Simulation summary

Task: estimate the r²SCAN+rVV10 on rev-vdW-DF2 geometries result for an ordered monolayer of the thiol C18H38S (R-SH → RS* + ½ H2, R = octadecyl) on clean Au(111) (coverage 5.49 molecules nm⁻², 2 per surface cell) (remark: not checked against measurements; without the metal adatoms that real thiolates bind; without the herringbone reconstruction).
Answer: reaction energy per molecule (from the uncoated surface and the gas, negative if favourable) -1.99 eV

Task: estimate the r2SCAN result for the carbon vacancy (V_C) in 3C-SiC (lowest-energy configuration for each charge state) (remark: not checked against measurements).
Answer: lowest principal value of the elastic dipole (positive if it expands the crystal) (charge 0) -10.0 eV, middle principal value of the elastic dipole (positive if it expands the crystal) (charge 0) -10.0 eV and highest principal value of the elastic dipole (positive if it expands the crystal) (charge 0) 12.2 eV

Task: estimate the r²SCAN+rVV10 result for the etch step (*N)2(*NH)Si(OH) + HF(g) + H2O(g) → (*N)2(*NH)SiF + H2O(g) + H2O(g) (HF replacing OH, with H2O as the proton's relay) on β-Si3N4(0001) (NH2: 6.0 nm⁻², NH: 6.0 nm⁻²) (1.50 nm² surface cell).
Answer: length of the new Si-F bond in the product 1.61 Å

Task: estimate the PBEsol result for the asymmetric 43.2° grain boundary (5 -8 4)/(-10 -2 1) (Σ35) in CsCl-type RuAl (remark: not checked against measurements).
Answer: grain boundary energy 1.71 J/m²